Calculated properties

Ag7Al3 [P-1, no. 2], Sn(Al) (next to 12 Ag), substituted fraction x = 1/9; r2SCAN meta-GGA (remark: doubtful); D(E) averaged from about 0.4 eV below to about 0.4 eV above EF 0.253 states/eV per atom
SnZnSSe, Br substituting for Se in a sheet, 25% Br; TM (remark: doubtful); net spin magnetisation per cell 0.125 Bohr magnetons; largest atomic spin magnetic moment 0.016 Bohr magnetons
Ti3VMn4 [P4/mmm, no. 123], Va(Ti) (q = 0) (site 1 of 2), 32 atoms per supercell; DFT (PBEsol); D(E) averaged from about 0.4 eV below to about 0.4 eV above EF 0.986 states/eV per atom; near-EF spin polarization -17.01 %; net spin magnetisation per cell 7.054 Bohr magnetons; largest atomic spin magnetic moment 1.233 Bohr magnetons
Sc2RhGeSi [C2/m, no. 12]; r2SCAN meta-GGA; heat of formation -1.07 eV/atom
Pb2Cd6Se5Te3 [P1, no. 1], Va(Se) (q = 0) (site 2 of 5), relative to the pure elements, supercell of 32 atoms; GAM (remark: doubtful: it includes the strain energy of another functional's geometry); formation energy 1.84 eV
Y4Rh3Pd [P4/mmm], Ni substituting for Rh (site 3 of 3), 1 in 12; r2SCAN meta-GGA; unit-cell edge length a 4.846 angstrom; c lattice constant 6.897 angstrom; mean distance between the dopant and its 8 nearest neighbours 2.951 angstrom; change in average atomic volume -0.197 %
Sc3GeS2 [P-3m1, no. 164]; DFT (PBEsol); c33 148.0 GPa; c44 79.07 GPa; Voigt-Reuss-Hill Poisson ratio ν_VRH 0.261
MgCd3SeSTe2 [Cm]; DFT-LDA (remark: doubtful: it includes the strain energy of another functional's geometry); heat of formation -0.62 eV/atom
Y2TaPd9 [P4/mmm, no. 123], Ta(Pd) (q = 0) (site 4 of 4), relative to the pure elements, supercell of 24 atoms; r²SCAN+rVV10+SOC (remark: doubtful: it includes the strain energy of another functional's geometry); formation energy 2.31 eV
YGe3(1 1 0) surface [Cmcm, no. 63], t_film = 7.8 Å; r2SCAN meta-GGA; specific surface energy 1.13 J m⁻²
TiCoAl(1 0 0) surface [Cmcm, no. 63], t_film = 7.7 Å; r2SCAN meta-GGA; D(E) averaged from about 0.2 eV below to about 0.2 eV above EF 0.479 states/eV per atom
Si3Te4 [C2/m, no. 12]; mTASK; D(E) averaged from about 0.4 eV below to about 0.4 eV above EF 0.270 states/eV per atom